First-principles data

1. Hg₂Zn₄SeTe₅ in P3m1: PET-OMAD-S+D3(BJ) (machine-learned potential) formation energy -0.23 eV per atom
2. A15 V₃Sn, biaxially strained by -0.5% in the (111) plane: r2SCAN energy relative to the unstrained cell 0.332 meV/atom, mean in-plane stress, positive in tension -0.472 GPa